First-principles data

| compound | space group | theory | remark | result |
|---|---|---|---|---|
| Li2LaScTe4 | P2/m | PBEsol | - | hole effective mass m_h* harmonically averaged over directions 0.451 m0; G_Hill 20.03 GPa; modulus of elasticity (Hill average) 50.64 GPa; Poisson's ratio (Hill) 0.264; longitudinal sound speed in the polycrystalline material 3.430 km/s |
| MgCd2ZnTe4 | R3m | r²SCAN | - | hole effective mass m_h* harmonically averaged over directions 0.290 m0 |
| Nb2SrCa2BaO9 | #164 | PBEsol | doubtful | hole effective mass m_h* harmonically averaged over directions 1.921 m0 |
| Cd2Zn4S2TeSe3 | C2 | GLLB-SC | - | hole effective mass m_h* harmonically averaged over directions 0.303 m0 |